Simulation summary

Ge5Si7 (Pmm2) by AM05 (remark: doubtful) => electron effective mass m* 0.28 m₀